| Formula | System | Theory | Remark | Molecular layer thickness, taken as the vertical distance from the uncoated surface's top atom to the layer's top atom, H not counted [Å] |
|---|---|---|---|---|
| hydroxylated monoclinic HfO2(-111) with terminal and bridging OH densities of 2.3 and 2.3 nm⁻² respectively | ordered monolayer of the aminosilane C14H16F17NSi (O-H* + R-SiMe2(NMe2) → O-SiMe2R* + HNMe2, R = 1H,1H,2H,2H-perfluorodecyl), coverage 2.29 molecules nm⁻², 1 per surface cell | rev-vdW-DF2 | this kind of calculation missed its lab check | 10.7 |